{"formula": "interstitial H near the interface of amorphous Al2O3 on ZnO(11-20)", "case": "2.3 Å into the ZnO from interface 1, bonded to 1 O at charge +1, bonded to 2 Zn at charge -1", "xc": "HISS", "remark": "one site in one model; a metastable level in HSE06; the same calculation in HSE06 missed its lab check", "E_t − E_v (0/-1), ZnO [eV]": 2.01}